LDA predicts that rhombohedral ordered W0.5Mo0.5S2 (space group R3m) has an E_f of -1.06 eV per atom. HSE gives triclinic ordered In2STe1.5Se0.5 (space group P1) ((010) in-plane biaxial strain of +2%) an atomic volume of 34.1 Å³/atom. r²SCAN gives hexagonal intermetallic Nb5Zn (space group P-62m) an electronic DOS in a window of about ±0.2 eV centered on the Fermi energy of 1.259 states/eV per atom, an unscreened plasma energy averaged over polarisation directions of 4.129 eV, a free-carrier plasma energy in the ab plane of 4.188 eV, an unscreened plasma frequency along c of 4.008 eV, an orientation-averaged ρλ product of 9.335 10⁻¹⁶ Ω m² and a resistivity–mean free path product in the basal plane of 9.532 10⁻¹⁶ Ω m². GGA-PBEsol predicts that monoclinic intermetallic Ta9Sn2Pb (space group C2/m) has an electronic DOS in a window of about ±0.4 eV centered on the Fermi energy of 0.690 states/eV per atom. r²SCAN predicts that rhombohedral ordered Mg0.6Zn0.4O (space group R-3m) has a lattice thermal conductivity at room temperature, averaged over x, y and z of 10.82 W/m-K, a κ_L (⊥ c, 300 K) of 12.56 W/m-K, a phonon thermal conductivity along the c-axis at room temperature of 7.344 W/m-K and an orientation-averaged phonon thermal conductivity at room temperature for isotopically pure material of 11.14 W/m-K. r2SCAN+D3(BJ)-ATM gives tetragonal potassium barium bismuth antimonide K2Ba2BiSb (space group P-4m2) ((100) in-plane biaxial strain of -2.25%) a lowest optical phonon frequency at Γ (imaginary shown as negative) of 29.31 cm^-1, an orientationally averaged electronic relative permittivity ε_r,∞ of 5.811 and a n_∞ (orientational average) of 2.411. MACE-MPA-0 (machine-learned potential) predicts that trigonal sodium strontium lanthanum bromide NaSrLaBr6 (space group P3) has an atomic volume of 29.8 Å³/atom. SevenNet-l3i5 (machine-learned potential) predicts that monoclinic intermetallic Nb6Cr (space group C2/m) (ε_[100] = -1%, uniaxial) has a lowest optical phonon frequency at Γ (imaginary shown as negative) of 83.00 cm^-1.